{"compound": "ZnO", "space_group": "P63mc, #186", "system": "Zn-site vacancy (VZn), site 2b at 1/3 2/3 0.83", "method": "r2SCAN with HSE06 band edges", "remark": "further charges may be stable", "ZPL energy for hole capture by the -2 charge state [eV]": 1.70, "structural relaxation energy after a defect of charge -2 captures a hole [eV]": 0.28, "average phonon energy for hole capture in charge state -2 [meV]": 48, "lower bound on the electron–phonon coupling strength (Huang–Rhys S) for hole capture at defect charge -2": 5.8, "crossing-point barrier for nonradiative multiphonon hole capture by the center in charge state -2 [eV]": 1.81, "emission peak energy for radiative hole capture in charge state -2 [eV]": 1.42}
{"compound": "CoSbS3", "space_group": "Pnma, #62", "system": "Co-site vacancy (VCo)", "method": "r2SCAN with HSE06 band edges", "remark": "further charges may be stable", "zero-phonon line for electron capture in charge state 0 [eV]": 0.70, "reorganization energy for electron capture by the q = 0 defect [eV]": 0.28, "mean phonon energy of the q → q − 1 electron-capture transition with q = 0 [meV]": 28, "HR factor S, lower limit (e⁻ capture, charge state 0)": 10.0, "classical energy barrier to non-radiative electron capture by the defect in charge state 0 [eV]": 0.16, "photoluminescence peak energy for radiative recombination of a conduction-band electron with the defect in charge state 0 [eV]": 0.42}